Computed values

Task: estimate the transition-state theory on rev-vdW-DF2//r²SCAN+rVV10 result for the reaction [C4H9S]* + MoOCl4 → Cl* + [C4H9S]MoOCl3* at a full inhibitor layer of butanethiol (bound by BuSH → C4H9S* + ½ H2; 5.6 per nm²), less one molecule per cell, on bare TiN(100) (1.78 nm² cell, gas at 10 Pa) (remark: not checked against measurements; from a constrained structure, not a true saddle; the adsorbed precursor is ionized, so this holds only at about one per cell; the reference layer relaxed to a lower form; the top may be a constrained point on the way into the layer; with estimated vibrations).
Answer: log10 of the rate constant from the adsorbed state in s⁻¹ at 400 °C 7.0

Task: estimate the PBE0-D3(BJ) result for the gas-phase reaction Sn(tBu)(NMe2)3 + H2O → Sn(NMe2)3(OH) + isobutane (remark: not checked against measurements; the barrier from the reactants' complex may be much higher).
Answer: one-step barrier height in enthalpy at 298 K with respect to the free reactants 144.5 kJ/mol and entropy of activation at 298 K and 1 bar (elementary step, from separated reactants) -161 J/(mol K)